{"formula": "rhombohedral magnesium hafnate", "sg": "No. 161", "xc": "DFT-HSE06", "calculated min. direct gap [eV]": 6.933}